Computed values

Sc2Nb3Si3 (space group Amm2), (101) surface by DFT (r2SCAN) -> surface energy 2.02 J/m²
Ge₄Ni₃Pd (001) (space group P2₁/m), no spin by DFT (r2SCAN) -> surface energy 1.15 J/m²
BiTiNbO6 (space group P1), (1-10) surface by DFT (r2SCAN) -> surface energy 0.81 J/m²
Fe₃Ir₈ (112) (space group C2/m) by DFT (r2SCAN) -> surface energy 2.53 J/m²
BaGe₃O₉Sn (112̄1) (space group P6̄c2) by DFT (r2SCAN) (remark: perhaps lowered by a distortion) -> surface energy 1.32 J/m²
CaInNSr (021) (space group Cmcm) by DFT (r2SCAN) -> surface energy 0.67 J/m²
Ca2Au3As (space group Fmmm), (111) surface by DFT (r2SCAN) -> surface energy 0.60 J/m²
AgAlCdTe₃ (512̄) (space group Cm) by r2SCAN+rVV10 -> surface energy 0.40 J/m²
Al₅CuS₈ thiospinel (110) by DFT (r2SCAN) -> surface energy 0.67 J/m²
Ag2BeSiTe4 (space group I-42m), (001) surface by DFT (r2SCAN) (remark: may be polar) -> surface energy 0.83 J/m²
B₄Mn₃W₃ (113) (space group Amm2) by DFT (r2SCAN) -> surface energy 3.04 J/m²
Cu₂LiSn (101̄0) (space group P6₃/mmc) by DFT (r2SCAN) -> surface energy 0.93 J/m²
BeSb₂Si (110) (space group I4̄2d) by r2SCAN+rVV10 -> surface energy 0.96 J/m²
N₄OTi₅ (105) (space group Immm) by DFT (r2SCAN) -> surface energy 1.38 J/m²
theta-TaN (space group P-6m2), (10-10) surface by DFT-PBEsol -> surface energy 3.04 J/m²
ordered Hf₀.₇₅Zr₀.₁₂₅Ti₀.₁₂₅ (101̄1) (space group P6̄m2) by DFT (r2SCAN) -> surface energy 2.05 J/m²